rutile (titanium(IV) oxide), substitutional ruthenium on the titanium site (Ru_Ti), net spin 2 μB at charge +2 and 3 μB at charge +1
functional: HSE06 hybrid DFT
remark: depends on the cell's size; the host also self-traps holes; such energies were too low in their lab check
vertical photoionization energy (hole release from charge +2): 1.47 eV

Ti diffusion along the coincidence interface of Rh(111) with Ta-terminated WC-type TaN(0001), matched at 16:13 surface cells, rotated by 13.9°, TaN strained by 1.5% and 1.5%
functional: GGA-PBEsol
remark: the same calculation in r2SCAN missed its lab check; an idealized interface
segregation energy from its most stable site in bulk Rh (negative if bound): 0.13 eV

wurtzite GaN (P63mc), Al on Ga's site next to Mn on Ga's site, charge 0, spin 2, about Cs symmetry, nucleus: Ga with 4 N at 1.92 to 1.95 Å, 3.22 Å from the atom with the most spin, mean of 2 alike
functional: DD-PBE0 on HSE06 geometries
remark: the isotropic part lacks core polarization
isotropic ⁶⁹Ga hyperfine coupling a: 15.0 MHz
axial ⁶⁹Ga hyperfine coupling b (A∥ = a + 2b): 0.99 MHz

additional niobium atom in the amorphous Ta₄₀W₃₅Si₂₅ matrix, relaxed from the largest voids, mean over sites
functional: r2SCAN meta-GGA
remark: this method missed its lab check; a learned potential made the glass; some hops don't start from their lowest state; the glass settled further at some sites; single hops understate the barrier to diffusion
barrier of the easiest single hop: 1.97 eV
solution energy at the easiest hop's saddle (against bulk Nb): 3.24 eV

the reaction Ti(CH2)(CH3)Cp2* → Ti(CH3)Cp2* + CH2* on Si-terminated C49-TiSi2(021) (axes a < c < b)
functional: optB88-vdW//rev-vdW-DF2
remark: this method puts whole depositions too far uphill
reaction energy (each species adsorbed separately): 0.33 eV

monoclinic gallium sesquioxide, substitutional beryllium on the gallium site (Be_Ga), on the Ga site with 4 O neighbours at a mean 1.84 Å, net spin 2 μB at charge +1 and 1 μB at charge 0
functional: r2SCAN meta-GGA
remark: the same atoms are lower as another defect; one charge would lose its carrier to a band; such energies were too low in their lab check
vertical emission energy if radiative (electron capture at charge +1): 2.39 eV

one additional N atom incorporated in an amorphous Ta₅₀N₃₂O₁₈ matrix, in one cell, at the highest saddle of the easiest endless path, with nearby atoms Ta 1.98, Ta 2.03, Ta 2.08, Ta 2.13 Å away, without zero-point energy
functional: PBEsol on rescaled r2SCAN geometries
remark: not checked against measurements; an unconverged hop may be higher; exchange with the host's own atoms wasn't searched, and may be easier; for H in metallic glasses such barriers are mostly above the measured ones; a learned potential made the glass
activation energy of permeation (per atom, from N2 gas): 0.00 eV

Al₃Ir (P6₃/mmc), freestanding 0.46 nm thick membrane with (10-10) surface orientation, made, 4 atomic layers, both faces Al-terminated, 300 K, current along [0001]
functional: PBEsol + non-self-consistent spin-orbit coupling on rescaled r2SCAN geometries
remark: not checked against measurements; partly reconstructed from the ideal cut
ballistic conductance per width (Fermi level shifted by -0.2 eV): 2.58 G₀/nm
ballistic conductance per width (Fermi level shifted by -0.1 eV): 2.66 G₀/nm
ballistic conductance per width (Fermi level shifted by +0.1 eV): 3.25 G₀/nm
ballistic conductance per width (Fermi level shifted by +0.2 eV): 3.04 G₀/nm

magnesium monoxide, substitutional sodium on the magnesium site paired with substitutional nitrogen on the oxygen site (Na_Mg–N_O), charge +3, spin 1/2, about C1 symmetry, nucleus: Na with 5 O at 2.13 to 2.27 Å and 1 N at 2.31 Å, part of the defect, 2.31 Å from the atom with the most spin
functional: HSE06 hybrid DFT
remark: the isotropic part lacks core polarization
principal ²³Na hyperfine value (smallest in size): -3.77 MHz
principal ²³Na hyperfine value (middle in size): -5.32 MHz
principal ²³Na hyperfine value (largest in size): -6.47 MHz

amorphous In-Ga-Zn oxide (In:Ga:Zn = 1:3:6), 10 O atoms (those within 4 Å of the defect) at an O vacancy (charge 0; the missing O was bonded to 2 Ga and 1 Zn; nearest metals Ga at 1.5 Å, Ga at 1.6 Å, Zn at 2.4 Å, Ga at 3.3 Å and Zn at 3.5 Å)
functional: r2SCAN meta-GGA
remark: not checked against measurements; a learned potential made the glass
mean initial-state O 1s binding-energy shift (relative to the same atoms without the defect): 0.14 eV

wurtzite ZnO (P63mc, hexagonal), Tc on the Zn site, ground-state configuration in each charge state
functional: HSEsol
remark: the spin is unsure; not checked against measurements
lowest principal value of the elastic dipole (positive if it expands the crystal) (charge +2, Fermi level at the valence band top): 6.2 eV
middle principal value of the elastic dipole (positive if it expands the crystal) (charge +2, Fermi level at the valence band top): 11.9 eV
highest principal value of the elastic dipole (positive if it expands the crystal) (charge +2, Fermi level at the valence band top): 12.7 eV

InAlP₂:Cd (P-4m2, 12.5% of Al sites, [Cd] = 1.4×10²¹ cm⁻³), ordered alloy, periodic array of neutral dopants, at the undoped r2SCAN lattice, no spin-orbit coupling
functional: LAK on r2SCAN geometries
remark: the same calculation in HSE06 missed its lab check
optical effective mass (undoped host with as many holes in rigid bands): 0.733 m_e
unscreened plasma energy (undoped host with as many holes in rigid bands): 1.60 eV